PET-MAD-S 1.6+D3(BJ) (machine-learned potential) run on InGaSeTe [P63mc] finished: VRH shear modulus G = 15.83 GPa, E_VRH = 39.71 GPa, C11 = 70.69 GPa, C12 = 20.49 GPa, C13 = 10.47 GPa, C33 = 35.24 GPa
HSE06 hybrid DFT run on tetragonal SrCa2PSb [P4mm, #99] finished: VRH shear modulus G = 16.49 GPa, E_VRH = 41.57 GPa, C11 = 78.80 GPa, C12 = 8.59 GPa, C13 = 18.92 GPa, C33 = 30.18 GPa
PET-OMat-S (machine-learned potential) run on tetragonal Y4RuCu3 [P4/mmm, #123] finished: VRH shear modulus G = 35.17 GPa, E_VRH = 91.76 GPa, C11 = 130.5 GPa, C12 = 52.61 GPa, C13 = 55.69 GPa, C33 = 115.5 GPa
SevenNet-l3i5 (machine-learned potential) run on LaNbPO [P4/nmm] finished: VRH shear modulus G = 35.03 GPa, E_VRH = 90.82 GPa, C11 = 134.2 GPa, C12 = 73.97 GPa, C13 = 40.60 GPa, C33 = 105.4 GPa
PET-OMat-S (machine-learned potential) run on orthorhombic Ag2SnTe3 [Cmc21, #36] finished: VRH shear modulus G = 10.80 GPa, E_VRH = 29.48 GPa, ν (Hill average) = 0.364, longitudinal acoustic velocity (polycrystalline average) = 2.967 km s⁻¹, transverse acoustic velocity vT in polycrystalline form = 1.371 km s⁻¹, Debye temperature from elastic wave velocities = 141.2 K
PET-MAD-S 1.6 (machine-learned potential) run on triclinic Na4MoN2SO [P1, #1] finished: VRH shear modulus G = 17.73 GPa, E_VRH = 45.69 GPa, highest zone-center phonon frequency of the computed cell = 945.9 cm^-1, ν (Hill average) = 0.288, longitudinal acoustic velocity (polycrystalline average) = 4.623 km s⁻¹, transverse acoustic velocity vT in polycrystalline form = 2.521 km s⁻¹
PET-OMat-S (machine-learned potential) run on tetragonal MnNiP [P4/nmm, #129] finished: VRH shear modulus G = 86.58 GPa, E_VRH = 223.5 GPa, C11 = 282.9 GPa, C12 = 139.1 GPa, C13 = 101.9 GPa, C33 = 351.6 GPa
PET-OMat-S (machine-learned potential) run on cubic Mg4Nb4FeRu3Ni4 [P-43m, #215] finished: VRH shear modulus G = 46.34 GPa, E_VRH = 126.6 GPa, highest zone-center phonon frequency of the computed cell = 329.3 cm^-1, E_mix (ref. MgNbRuNi and MgNbFeNi, both F-43m) = 0.227 meV/atom, ν (Hill average) = 0.366, longitudinal acoustic velocity (polycrystalline average) = 5.399 km s⁻¹
SevenNet-0 (machine-learned potential) run on tetragonal ZrNbGa [I4/mmm, #139] finished: VRH shear modulus G = 16.27 GPa, E_VRH = 46.49 GPa, C11 = 115.4 GPa, C12 = 104.0 GPa, C13 = 93.42 GPa, C33 = 184.9 GPa
PET-OMAD-S (machine-learned potential) run on HfZr3C2 [P-3m1] finished: VRH shear modulus G = 31.74 GPa, E_VRH = 87.00 GPa, C11 = 241.5 GPa, C12 = 63.39 GPa, C13 = 47.31 GPa, C33 = 212.9 GPa
DFT (PBEsol) run on monoclinic Ti3MnO8 [Cm, #8] finished: VRH shear modulus G = 69.37 GPa, E_VRH = 186.0 GPa, highest zone-center phonon frequency of the computed cell = 845.3 cm^-1, highest spin moment of any atom = 2.353 Bohr magnetons, ν (Hill average) = 0.341, longitudinal acoustic velocity (polycrystalline average) = 8.544 km s⁻¹
PET-MAD-S 1.6 (machine-learned potential) run on cubic Ti6PdSb [Pm-3, #200] finished: VRH shear modulus G = 52.47 GPa, E_VRH = 136.7 GPa, C11 = 201.6 GPa, C12 = 72.04 GPa, C44 = 45.56 GPa, ν (Hill average) = 0.302
PET-OMat-S (machine-learned potential) run on MgCdS2 [P-4m2] finished: VRH shear modulus G = 18.47 GPa, E_VRH = 49.73 GPa, E_mix (ref. CdS and MgS, both F-43m) = 1.661 meV/atom, ν (Hill average) = 0.346, longitudinal acoustic velocity (polycrystalline average) = 4.809 km s⁻¹, transverse acoustic velocity vT in polycrystalline form = 2.333 km s⁻¹
PET-MAD-S 1.6 (machine-learned potential) run on cubic WRuGe2 [Fm-3m, #225] finished: VRH shear modulus G = 68.47 GPa, E_VRH = 184.0 GPa, C11 = 275.5 GPa, C12 = 156.1 GPa, C44 = 75.04 GPa, ν (Hill average) = 0.344
PET-OMat-S (machine-learned potential) run on monoclinic Ba3SrCa2Pd3Ag3 [C2, #5] finished: VRH shear modulus G = 13.98 GPa, E_VRH = 36.19 GPa, highest zone-center phonon frequency of the computed cell = 151.4 cm^-1, E_mix (ref. BaSrPdAg and BaCaPdAg, both Amm2) = 1.101 meV/atom, ν (Hill average) = 0.294, longitudinal acoustic velocity (polycrystalline average) = 2.949 km s⁻¹
PET-OMat-S+D3(BJ) (machine-learned potential) run on Na3Cu3P2Se2S6 [P1] finished: VRH shear modulus G = 15.11 GPa, E_VRH = 40.52 GPa, highest zone-center phonon frequency of the computed cell = 523.9 cm^-1, E_mix (ref. Na3Cu3P2S8 and Na3Cu3P2Se8, both P1) = 0.206 meV/atom, ν (Hill average) = 0.341, longitudinal acoustic velocity (polycrystalline average) = 4.241 km s⁻¹
PET-OMAD-S (machine-learned potential) run on zincblende GeC [F-43m, #216] finished: VRH shear modulus G = 141.7 GPa, E_VRH = 335.8 GPa, enthalpy of mixing ΔH_mix with respect to pure Fd-3m carbon and Fd-3m germanium = 363.3 meV/atom, ν (Hill average) = 0.185, longitudinal acoustic velocity (polycrystalline average) = 7.872 km s⁻¹, transverse acoustic velocity vT in polycrystalline form = 4.896 km s⁻¹
EAM (force field) run on rhombohedral Ag2Cu3 [R-3m, #166] finished: VRH shear modulus G = 47.76 GPa, E_VRH = 128.9 GPa, C11 = 244.4 GPa, C12 = 118.3 GPa, C13 = 90.64 GPa, C33 = 204.6 GPa
MACE-MPA-0 (machine-learned potential) run on tetragonal La2NiPtPd4B [I4mm, #107] finished: VRH shear modulus G = 21.34 GPa, E_VRH = 60.39 GPa, highest zone-center phonon frequency of the computed cell = 526.2 cm^-1, E_mix (ref. La2Pt2Pd4B and La2Ni2Pd4B, both I4/mmm) = 1.118 meV/atom, ν (Hill average) = 0.415
PET-OMAD-S (machine-learned potential) run on monoclinic ordered HfTe1.5Se2.5 [Pm, #6] finished: VRH shear modulus G = 29.74 GPa, E_VRH = 69.06 GPa, highest zone-center phonon frequency of the computed cell = 205.1 cm^-1, E_mix (ref. HfTe4 and HfSe4, both P4/mcc) = -4.915 meV/atom, ν (Hill average) = 0.161, longitudinal acoustic velocity (polycrystalline average) = 3.203 km s⁻¹
PET-OMat-S (machine-learned potential) run on tetragonal Hf3MnIr2 [P4/mmm, #123] finished: VRH shear modulus G = 53.69 GPa, E_VRH = 146.9 GPa, C11 = 219.7 GPa, C12 = 188.2 GPa, C13 = 137.1 GPa, C33 = 306.1 GPa
PET-MAD-S 1.6 (machine-learned potential) run on monoclinic Pd6Ag7Hg [C2, #5] finished: VRH shear modulus G = 38.16 GPa, E_VRH = 103.0 GPa, highest zone-center phonon frequency of the computed cell = 185.2 cm^-1, ν (Hill average) = 0.350, longitudinal acoustic velocity (polycrystalline average) = 3.799 km s⁻¹, transverse acoustic velocity vT in polycrystalline form = 1.824 km s⁻¹
PET-OMat-S (machine-learned potential) run on orthorhombic TaNb12Sb3 [Pmmm, #47] finished: VRH shear modulus G = 57.90 GPa, E_VRH = 154.8 GPa, ν (Hill average) = 0.337
SevenNet-l3i5 (machine-learned potential) run on monoclinic In3GaAl2N4P2 [C2, #5] finished: VRH shear modulus G = 37.79 GPa, E_VRH = 101.4 GPa, highest zone-center phonon frequency of the computed cell = 559.2 cm^-1, E_mix (ref. Ga2AlN2P and In2AlN2P, both Imm2) = 4.894 meV/atom, ν (Hill average) = 0.341, Vickers hardness (empirical model) = 5.707 GPa